DFT results

| crystal | space group | theory | remark | magnetic moment [μB/atom] |
|---|---|---|---|---|
| TlPr2MnTe5 | P1 | r2SCAN | 4f moments left out | 0.00 |
| Li2BeGeO4 | I-4 | r²SCAN+rVV10 | - | 0.00 |